First-principles data

Within PBEsol on HSE06 geometries, a N interstitial (N_i) in hexagonal GaN (charge 0, spin 1/2, about Cs symmetry, nucleus: Ga with 4 N at 1.90 to 1.93 Å, 1.9 Å from the atom with the most spin) is found to have a quadrupole coupling eQVzz/h of ⁶⁹Ga of 12.8 MHz and a net spin on the atom (in its Voronoi cell) of 0.008 electrons.